With r2SCAN, we obtain for CoSc4AlNb6O24 [P-1, No. 2] a formation energy per atom of -3.1 eV atom⁻¹.
Calculations on Fe4Sb2O9 [P321, No. 150] with r2SCAN+U yield a formation energy per atom of -1.6 eV atom⁻¹.
With r2SCAN, we obtain for Ni3Pt5 [Cmmm, No. 65] a formation energy per atom of -0.1 eV atom⁻¹.
With r2SCAN, we obtain for GaAl3Te6 [P1, No. 1] a formation energy per atom of -0.5 eV atom⁻¹.
With HSEsol, we obtain for Ag13In7Ga7IO28 [P3, No. 143] a formation energy per atom of -1.2 eV atom⁻¹.
Calculations on Sc2Hf3GeSe10 [P-1, No. 2] with r2SCAN yield a formation energy per atom of -1.5 eV atom⁻¹.
With r2SCAN, we obtain for Ru3Ir2ZnSi4 [P4/mmm, No. 123] a formation energy per atom of -0.6 eV atom⁻¹.
With r2SCAN, we obtain for CaCd(SO4)2 [I-4m2] a formation energy per atom of -1.9 eV atom⁻¹.